DFT results

formula	system	theory	remark	binding energy offset of the tantalum 4f7/2 photoemission peak from the substrate's own peak [eV]	ΔBE_initial(Ta 4f7/2) vs. substrate peak [eV]	Ta 4f7/2 final-state shift vs. the substrate line [eV]
bare cubic TaN(100), distorted	surface Ta atom (bonded to 5 N, and to S of the adsorbate; 0.6 Å below the adsorbate-free surface's top heavy atom; one of 2 alike) beside reacted H2S (split into SH (on Ta) and H (on Ta)), coverage 0.65 per nm²	r2SCAN ΔSCF on r2SCAN+rVV10 geometries	its lab check passed, but had no case like this; the thin slab distorts; the surface is metastable, as it has a lower form; the slab is probably too thin, so it may be 0.4 eV off; other products may be lower	-0.27	-0.38	0.11